Calculations on CmPS3 (space group P21/c) with r2SCAN+rVV10 yield a ρ_calc of 5.58 g/cm³, a formation energy with respect to competing phases of 100 meV per atom and an E_coh of 4.60 eV/atom.